We ran HSE06 on r2SCAN geometries on an In atom (neighbours O at 2.07, 2.09, 2.09, 2.16 and 2.32 Å; nearest metal Ga at 3.11 Å; 2.13 Å from the defect) at an O vacancy (charge +1; the missing O was bonded to 1 In and 2 Ga; nearest metals Ga at 1.7 Å, In at 2.1 Å, Ga at 2.6 Å, Ga at 2.6 Å and Ga at 3.4 Å) in amorphous In-Ga-Zn-O (In:Ga:Zn = 2:3:1) (remark: not checked against measurements; a learned potential made the glass; this method's Ga and In couplings were 30 to 70% too small in two measured radicals; the isotropic part lacks core polarization; this form is never the stable one in HSE06) and found that its A_iso(¹¹⁵In) is 355 MHz, its smallest-magnitude principal value of the ¹¹⁵In hyperfine tensor is 332 MHz, its ¹¹⁵In HFCC (intermediate-magnitude principal component) is 333 MHz and its ¹¹⁵In A-tensor principal value (largest by absolute value) is 401 MHz.

When the reaction N-H* + MoO2Cl2 → N-MoO2Cl* + HCl at a full inhibitor layer of HCOOH (bound by HCOOH + NH2* → CHO2* + NH3; 4.3 per nm²), less one molecule per cell, on non-crystalline Si3N4 with 4.3 surface NH2 and 4.3 surface NH per square nanometer (in-plane cell area 1.16 nm²) is calculated with ωB97M-V//r2SCAN+rVV10 (remark: not checked against measurements; its edge-sharing tetrahedra may be unusually reactive; one patch of a glass that a learned potential made; the slab has a lower form), the E_TS relative to the separated reactants is 0.21 eV, the E_a from the adsorbed state is 1.46 eV, the reaction energy from the separated reactants to the adsorbed products is -0.61 eV and the reaction energy from the separated reactants to the separated products is -0.19 eV.

When a C atom (in a molecule with no bond to the surface; bonded to 3 H and Si; one of 6 alike) of intact adsorbed SiMe3(NHSiMe3) on amorphous SiO2 with 4.1 OH per nm² (coverage 0.69 per nm²) is calculated with r2SCAN+rVV10 (remark: one small patch, and a learned potential made the glass; the surface is metastable, as it has a lower form), the C-H bond distance is 1.09 Å, the C-Si bond distance is 1.87 Å and the vertical position with respect to the top non-H surface atom prior to adsorption is 2.2 Å.

When decohesion between adjacent (111) planes in RuAl (ruthenium aluminide) (space group Pm-3m, No. 221) (for a stepped cleave in a cell measuring 4.22 by 7.30 Å) is calculated with r2SCAN (remark: not checked against measurements; r2SCAN probably overstates the clean faces' magnetism), the relaxed cleavage energy (sum over both faces, most stable structure found in r2SCAN) is 5.67 J m-2.

We ran optB88-vdW//rev-vdW-DF2 on CHNH2* → CNH2* + H* on Ir(111) (remark: the same calculation in rev-vdW-DF2 missed its lab check) and found that its barrier height from the adsorbed reactant to the transition state is 0.87 eV.

We ran PBEsol on aluminum- and silicon-doped Pca2_1 Hf0.5Zr0.5O2 with the two dopants on 6.25% and 3.12% of the cation sites respectively and 1.56% of the O sites vacant for charge compensation (relaxed lattice parameters and positions (zero stress), one Zr15Hf14Al2SiO63 SQS, no configurational averaging) (remark: not checked against measurements) and found that its ε_∞ (mean) is 5.17.

We ran PBEsol on a 3-atom Au cluster on bare W-terminated WC(0001) (most stable configuration found, no reaction with the surface) (remark: the same calculation in r2SCAN+rVV10 missed its lab check) and found that its cluster binding energy per atom vs. separated adatoms on the surface (positive = bound) is 0.06 eV, its energy to remove one atom from the cluster as an isolated adatom is 0.16 eV, its energy per atom relative to the bulk metal is -0.37 eV and its per-atom atomisation energy of the adsorbed cluster into gas-phase atoms, leaving the clean slab is 4.11 eV.

When the band of the symmetric Ru-F stretch of F bonded to three Ru (one mode per cell) at the reacting site before the step F* + BF2* → BF3 (earlier: BF3 dissociates at its bond to F) on clean (0001) surface of ruthenium (1.0 nm² per periodic cell) is calculated with r2SCAN+rVV10 (remark: not checked against measurements), the absolute IR intensity A per cell (E-field perpendicular to the surface) is 5.4 km/mol.

We ran ωB97M-V//ωB97X-D3(BJ) on the gas-phase dissociative ionization e⁻ + BMe2(SMe) → BMe2⁺ + SMe + 2 e⁻ (remark: not checked against measurements) and found that its thermochemical reaction threshold ΔE(0 K) is 10.46 eV.

We ran BEEF-vdW on rev-vdW-DF2 geometries on an ordered monolayer of the phosphonic acid C6H7O3P (R-PO(OH)2 → RPO3* + H2, R = phenyl) on clean TiN(100) surface (3.2 molecules/nm², 2 per cell) (remark: this kind of calculation missed its lab check; such changes were mostly too negative) and found that its Φ_coated − Φ_uncoated is 0.74 eV.

When the reaction Ti(CH3CH(CH3)O)4(g) + 3/2 [Al(N(CH3)2)3]2(g) → Al3Ti(s) + 4 CH3C(CH3)O(g) + 9 CH3NCH2(g) + 13/2 H2(g) is calculated with ωB97M-V with measured sublimation enthalpies and rev-vdW-DF2's formation energy of the solid (remark: this method missed its lab check), the Δ_rH(298 K) is 20.38 eV.

We ran HISS on a substitutional nitrogen impurity (N_O) in amorphous In-Ga-Zn-O of composition In:Ga:Zn = 5:1:3 (originally fourfold-coordinated O site, 1.99 Å to Zn, 2.08 Å to In, 2.12 Å to Zn, 2.19 Å to In, Fermi level at the bottom of the conduction band, ½N2 and ½O2 as references) (remark: a learned potential made the glass; not checked against measurements, and a related check on crystals missed; a single hole may be bound too weakly; one site in one model; may include the glass's own relaxation) and found that its E^f (q = 0) is 4.69 eV.

We ran PBE0-D3(BJ)//ωB97X-D3(BJ) on gaseous GeMe3(NCO) (name: (isocyanato)trimethylgermane) (remark: not checked against measurements; the ion is at best metastable; a dipole-bound anion wouldn't show in this basis) and found that its adiabatic electron affinity is -0.69 eV.

When wurtzite-type AlN with zinc substituted on 16.7% and titanium on 16.7% of the cation sites ((0001) film, ε_xx = ε_yy = 0%, single SQS cell (Al32Zn8Ti8N48)) is calculated with r2SCAN+rVV10, the density is 3.876 g/cm^3, the effective polar phonon frequency for E ⊥ c is 612 cm^-1 and the effective polar phonon frequency along c is 538 cm^-1.

We ran rev-vdW-DF2 on the reaction BHBr* → BBr* + H* on W(110) and found that its length of the breaking B-H bond in the transition state is 1.70 Å, its transition-state imaginary-mode wavenumber with immobile slab atoms, sign dropped is 612 cm^-1, its total net Bader charge of the adsorbed species in the TS geometry is -0.87 e and its zero-point energy correction to the forward activation energy is -0.08 eV.

We ran B2GP-PLYP-D3(BJ)//ωB97X-D3(BJ) on gaseous MoCl4(OtBu)⁻ (triplet, anion of: (tert-butoxo)tetrachloromolybdenum) (remark: the singlet is spin-contaminated, so the true gap is probably about twice this) and found that its singlet–triplet electronic energy gap (E_S − E_T) is 0.36 eV.